Computed values

At the LDA level, zinc-blende gallium antimonide (space group F-43m, no. 216) (-2.4% biaxial strain in the (001) plane) shows an atomic volume of 27.4 Å³/atom.